Q: What does HSE06 hybrid DFT give for BiAlO3 (space group C2/m)?
A: The cell volume per atom is 12.2 Å³/atom.

Task: estimate the HSE06 hybrid DFT result for the (10-10) surface plane of Al4CoRh2Ir (space group R-3m) (6.0 Å thick layer) (remark: doubtful: it includes the strain energy of another functional's geometry).
Answer: surface energy per unit area 2.17 J/m^2

Task: estimate the MACE-MPA-0 (machine-learned potential) result for N_O (6-fold site) in Ca4O3F2 (space group C2/m) (1 in every 9 substituted).
Answer: energy of substitution 5.39 eV

Task: estimate the r2SCAN meta-GGA result for the (110) surface plane of PdTa (space group P4/nmm) (4.6 Å thick layer).
Answer: surface energy per unit area 2.20 J/m^2

Q: What does vdW-DF3-opt1 give for Pt2Te3 (space group C2/m)?
A: The N(E) within ~0.4 eV of E_F is 0.360 states/eV per atom.

Q: What does r2SCAN meta-GGA give for NiCo3Ge8 (space group C2)?
A: The N(E) within ~0.4 eV of E_F is 0.323 states/eV per atom.

Q: What does DFT (PBEsol) give for LuCa5Sr3As6 (space group C2/m) (large pair separation)?
A: The defect pairing energy (negative when pairing is favourable) is -0.038 eV.

Q: What does MACE-MPA-0 (machine-learned potential) give for Cd8Se3STe4 (space group Pm)?
A: The polycrystalline transverse sound velocity is 1.567 km s⁻¹ and the Debye temperature from elastic constants is 163.5 K.

Task: estimate the BEEF-vdW result for Zn11Ca (space group I4_1/amd) (remark: doubtful: it includes the strain energy of another functional's geometry).
Answer: E_f -0.13 eV atom⁻¹

Q: What does r²SCAN+rVV10 give for Zr2Pt2GaBi (space group I-42d)?
A: The calculated smallest valence-to-conduction band gap at the same k-point is 1.089 eV.

Task: estimate the vdW-DF2 result for Ru_Al (site 1 of 4) in kyanite (Al2SiO5) (1 in every 8 substituted) (remark: doubtful).
Answer: calculated largest eigenvalue gap in the neighborhood of the Fermi level 1.877 eV
When undoped Al2SiO5 (kyanite, P-1) is measured, the band gap is 9.4 eV (300 K, normal-incidence specular reflectance).

Task: estimate the SevenNet-l3i5 (machine-learned potential) result for the (10-10) surface plane of NiTaSi (space group P-62m) (15.9 Å thick layer).
Answer: surface energy per unit area 2.51 J/m^2

Q: What does DFT (PBEsol) give for Co6Mn5Ge (space group Immm)?
A: The N(E) within ~0.4 eV of E_F is 0.655 states/eV per atom, the spin polarization near the Fermi level is 77.30 % and the maximum local spin moment is 2.792 Bohr magnetons.

Q: What does DFT (PBEsol) give for P substituting for As in SrPdCuAsSb (space group Cmme) (1 in 6)?
A: The lattice parameter a is 6.346 Å, the unit cell dimension b is 6.366 Å, the c lattice constant is 10.07 Å, the average distance from the dopant site to its 4 nearest neighbors is 2.378 Å and the per-atom volume change ΔV/V_0 is -0.765 %.

Q: What does r2SCAN meta-GGA give for Sn_As in B2PAs (space group I-42d) (1 in every 10 substituted)?
A: The lattice parameter a is 4.685 Å, the c lattice constant is 9.329 Å, the average distance from the dopant site to its 4 nearest neighbors is 2.214 Å and the per-atom volume change ΔV/V_0 is 1.355 %.

Task: estimate the PET-OMat-S (machine-learned potential) result for Sc3Ir2NiSn3 (space group P-62m).
Answer: polycrystalline shear modulus in the Voigt-Reuss-Hill approximation 63.58 GPa, Young's modulus (Voigt–Reuss–Hill average) 161.9 GPa, elastic stiffness coefficient c11 212.9 GPa, elastic stiffness coefficient c12 85.04 GPa, elastic stiffness coefficient c13 84.51 GPa and elastic stiffness coefficient c33 150.3 GPa

Q: What does HSE06 hybrid DFT give for the (11-20) surface of La2Pt2SbP (space group P3m1) (4.4 Å film) (remark: doubtful: this k-mesh is coarse for a metal)?
A: The electron affinity χ is 2.82 eV.

Q: What does rev-vdW-DF2 give for a sheet of In2Ga4Te3Se3 (space group Cm) (1 layer) (remark: doubtful)?
A: The ionization potential (IP) is 5.57 eV.

Task: estimate the rVV10 result for Sn3HfS4Se4 (space group Cm).
Answer: calculated smallest valence-to-conduction band gap at the same k-point 0.559 eV

Q: What does r²SCAN+SOC give for Cd substituting for Al (14-fold site) in PtNi2Al3 (space group P4/mmm) (1 in 12) (remark: doubtful)?
A: The energy of substitution is 1.63 eV.

Task: estimate the r2SCAN meta-GGA result for the (101) surface plane of In2Rh (space group I4/mcm) (4.3 Å thick layer) (remark: doubtful: it includes the strain energy of another functional's geometry).
Answer: surface energy per unit area 0.89 J/m^2

Task: estimate the HSE12s result for Ni6HfSi4 (space group P-6m2) (remark: doubtful: the average over energy may be far from the value at the Fermi level itself, and can even change the other way).
Answer: N(E) within ~0.4 eV of E_F 0.361 states/eV per atom

Task: estimate the DFT-LDA result for Mo substituting for Zr (8-fold site) in Zr5Ge4 (space group P63/mcm) (1 in 20).
Answer: N(E) within ~0.4 eV of E_F 0.449 states/eV per atom

Q: What does SCAN+rVV10 give for V substituting for Sb (6-fold site) in Sb4Te3 (space group R-3m) (1 in 16) (remark: doubtful: it includes the strain energy of another functional's geometry)?
A: The energy of substitution is -0.96 eV.

Q: What does DFT (PBEsol) give for a 2D form of GeSb2Te4 (remark: doubtful)?
A: The electron affinity χ is 4.70 eV.

Task: estimate the HSE06 hybrid DFT result for Ba_Sr in AgSrSi (space group P6_3/mmc) (1 in every 8 substituted).
Answer: energy of substitution 0.10 eV

Task: estimate the r2SCAN meta-GGA result for Hf_Nb in AlCu3Nb2 (space group P6_3/mmc) (1 in every 12 substituted).
Answer: energy of substitution -0.40 eV

Task: estimate the BEEF-vdW result for the (101) surface plane of Cu4As (space group I4/m) (9.3 Å thick layer).
Answer: electron work function 4.45 eV

Task: estimate the r²SCAN+rVV10 result for Se_W⁰ (site 1 of 3) in MoW3SeTe7 (space group P3m1) (36 atoms per supercell, pure elements as reference).
Answer: formation enthalpy 3.00 eV

Task: estimate the PET-OMat-S (machine-learned potential) result for AlPtNi (space group Pnma).
Answer: cell volume per atom 13.3 Å³/atom

Q: What does LC-ωPBE give for W_Si in ilmenite-type ZnSiO3 (space group R-3) (1 in every 8 substituted)?
A: The total magnetization of the cell is 2 Bohr magnetons.

Task: estimate the EV93 result for TiHfSe3Te (space group P2_1/m).
Answer: N(E) within ~0.4 eV of E_F 0.355 states/eV per atom